DFT results

bare Ir(111) facet, reaction WCl5 → WCl4* + Cl* (dissociative adsorption), 1.02 nm² cell by r2SCAN+rVV10 (remark: this method missed its lab check on barriers) => activation barrier (from the adsorbed state) 0.19 eV, transition-state energy (relative to the separated reactants) -3.57 eV, reverse barrier 0.40 eV
one Cr atom on free-standing graphene with a single C vacancy by RPBE on r2SCAN+rVV10 geometries (remark: the same calculation in r2SCAN+rVV10 missed its lab check) => binding energy (at its deepest site, against the free atom, positive if bound) 5.63 eV, energy relative to the free atom (at the transition state for passing through) -2.40 eV, energy relative to an adatom on the pristine sheet (at its deepest site) -5.68 eV, energy relative to an adatom on the pristine sheet (at the transition state for passing through) -2.45 eV
an O vacancy with added 2 F near the interface of amorphous SiO2 on amorphous InGaZnO4 (model 2), 1.3 Å into the amorphous InGaZnO4 from interface 2 by DFT-r2SCAN (remark: one site in one model; a lower structure may be missing; not checked against measurements) => passivation reaction energy (negative if exothermic) exchanging atoms with F2 molecules (Fermi level at mid-gap of amorphous InGaZnO4) -6.31 eV, passivation reaction energy (negative if exothermic) from 2 HF, releasing H2 (Fermi level at mid-gap of amorphous InGaZnO4) -0.68 eV
low-cristobalite SiO2(101) carrying 4.9 single silanol (≡Si–OH) sites per nm², etch step (*O)3TiF + H2O(g) → (*O)2TiF(OH)···*OH (H2O adding across the Ti-O back bond; Ti in place of the reacting Si atom), 1.63 nm² cell by HSE06-D3(BJ)//r2SCAN+rVV10 with a CCSD(T) cluster correction (remark: r2SCAN+rVV10 missed its lab check on barriers) => activation barrier (from the adsorbed state) 0.82 eV, transition-state energy (relative to the separated reactants) 0.16 eV, reverse barrier 0.28 eV
decomposition of surface-bound MoCl2 to surface-bound MoCl and Cl on Mo(110) with 5.3 coadsorbed C atoms per nm², 1.12 nm² cell by harmonic transition-state theory on RPBE//rev-vdW-DF2 (remark: the surface itself rearranges; the layer has a lower arrangement that the search missed; the layer rearranges into a higher form than its reference, and a lower one may exist) => log10 of the forward rate constant in s⁻¹ (200 °C) 12.1, log10 of the forward rate constant in s⁻¹ (300 °C) 12.2, log10 of the forward rate constant in s⁻¹ (400 °C) 12.2
α-AlF3(01-12) at its fivefold site, reaction Al* + F* + CH3SH(g) → Al(SCH3)* + HF(g) at a top Al atom (originally bonded to 5 F), 1.92 nm² cell by RPBE//r2SCAN+rVV10 (remark: not checked against measurements) => reaction energy of the ligand's uptake 1.05 eV
Si substituting for Ti at the (011) twin boundary in C54 TiSi2, one antisite atom per 1.13 nm², with a the shortest axis and c the longest by DFT-r2SCAN (remark: not checked against measurements) => segregation energy from a substitutional site in bulk TiSi2 (negative if bound) (most stable site) -0.84 eV
interstitial H near the interface of amorphous Al2O3 on amorphous SiO2, 2.1 Å into the amorphous Al2O3 from interface 1, bonded to 1 O at charge +1, bonded to 2 Al at charge -1 by DFT-r2SCAN (remark: one site in one model; its depth differs with its charge; the same calculation in HSE06 missed its lab check) => transition level above valence band of amorphous Al2O3 (+1/-1) 2.51 eV
hydrogenated amorphous silicon nitride (SiN:H) with 20% H (modelled as Si44N62H26), reaction Si-H + H2S → Si-SH + H2 of one molecule with one Si-H bond, at one 1.48 Å bond picked for a low transition state, with the attacked Si bonded to 1 H and 3 N, and the leaving H to 1 Si by rev-vdW-DF2 on r2SCAN+rVV10 geometries (remark: barely checked against measurements; the glass is a bond-switching model; other bonds change too; probably about 0.2 eV too low, to judge by coupled cluster on molecules) => transition-state energy (relative to the free gas and the empty glass) 1.05 eV, activation barrier (from the molecule's lowest state beside the bond) 1.85 eV
c-BAs, chromium interstitial by DD-RSH-CAM => distance from the Cr atom to its nearest neighbour, B (charge +1) 2.16 Å, distance from the Cr atom to its nearest neighbour, B (charge 0) 2.12 Å
zinc substituted on the Al sublattice at the symmetric (101)[010] tilt grain boundary in θ-CuAl2, 4.34 solute atoms per nm² by DFT-r2SCAN (remark: a lower structure of the clean boundary exists) => shortest Zn-Cu distance 2.43 Å, shortest Zn-Al distance 2.62 Å, Bader charge of the Zn solute -0.40 e, expansion normal to the boundary, relative to the clean one -0.05 Å
gaseous CH2FCl, name: chlorofluoromethane by ωB97M-V without VV10//ωB97X-D3(BJ) => dipole moment 1.80 D, mean static electronic polarizability 4.56 Å³